Simulation summary

## Sc8AlC4 in I4/m
r²SCAN results
Sc 3d projected DOS at the Fermi level (states/eV per Sc atom): 0.78
Al 3p projected DOS at the Fermi level (states/eV per Al atom): 0.22
C 2p projected DOS at the Fermi level (states/eV per C atom): 0.054

## orthorhombic LaY₂Al in Amm2
r²SCAN results
La 5d projected DOS at the Fermi level (states/eV per La atom): 1.10
La 4f projected DOS at the Fermi level (states/eV per La atom): 0.14
Y 4d projected DOS at the Fermi level (states/eV per Y atom): 1.15
Al 3p projected DOS at the Fermi level (states/eV per Al atom): 0.28

## trigonal Ti₃Fe₈Al in P3m1
r²SCAN results
Ti 3d projected DOS at the Fermi level (states/eV per Ti atom): 0.50
Fe 3d projected DOS at the Fermi level (states/eV per Fe atom): 0.46
Al 3p projected DOS at the Fermi level (states/eV per Al atom): 0.30

## Hf5Fe4Ru in P4/mmm
r²SCAN results
Hf 5d projected DOS at the Fermi level (states/eV per Hf atom): 0.17
Fe 3d projected DOS at the Fermi level (states/eV per Fe atom): 0.27
Ru 4d projected DOS at the Fermi level (states/eV per Ru atom): 0.077

## Ti4Nb3Pd in Pmmm
r²SCAN results
Ti 3d projected DOS at the Fermi level (states/eV per Ti atom): 1.26
Nb 4d projected DOS at the Fermi level (states/eV per Nb atom): 1.24
Pd 4d projected DOS at the Fermi level (states/eV per Pd atom): 0.21

## Ti3AlN in Cmcm
r²SCAN results
Ti 3d projected DOS at the Fermi level (states/eV per Ti atom): 0.81
Al 3p projected DOS at the Fermi level (states/eV per Al atom): 0.16
N 2p projected DOS at the Fermi level (states/eV per N atom): 0.036

## hexagonal Hf₂PTe in P6₃/mmc
r²SCAN results
Hf 5d projected DOS at the Fermi level (states/eV per Hf atom): 0.55
P 3p projected DOS at the Fermi level (states/eV per P atom): 0.047
Te 5s projected DOS at the Fermi level (states/eV per Te atom): 0.014
Te 5p projected DOS at the Fermi level (states/eV per Te atom): 0.10

## cubic TaSi in P2₁3
r²SCAN results
Ta 5d projected DOS at the Fermi level (states/eV per Ta atom): 0.44
Si 3p projected DOS at the Fermi level (states/eV per Si atom): 0.11

## tetragonal Rh₂CuAl₃ in P4/mmm
r²SCAN results
Rh 4d projected DOS at the Fermi level (states/eV per Rh atom): 0.32
Cu 3d projected DOS at the Fermi level (states/eV per Cu atom): 0.055
Al 3p projected DOS at the Fermi level (states/eV per Al atom): 0.14

## cubic ScTiCoIr in F4̄3m
r²SCAN results
Sc 3d projected DOS at the Fermi level (states/eV per Sc atom): 0.24
Ti 3d projected DOS at the Fermi level (states/eV per Ti atom): 0.60
Co 3d projected DOS at the Fermi level (states/eV per Co atom): 0.14
Ir 5d projected DOS at the Fermi level (states/eV per Ir atom): 0.081

## tetragonal MgCo₂Ge₂ in I4/mmm
r²SCAN results
Co 3d projected DOS at the Fermi level (states/eV per Co atom): 0.58
Ge 4s projected DOS at the Fermi level (states/eV per Ge atom): 0.040
Ge 4p projected DOS at the Fermi level (states/eV per Ge atom): 0.22

## Mg3NiIn in Pmma
r²SCAN results
Ni 3d projected DOS at the Fermi level (states/eV per Ni atom): 0.38
In 5s projected DOS at the Fermi level (states/eV per In atom): 0.092
In 5p projected DOS at the Fermi level (states/eV per In atom): 0.48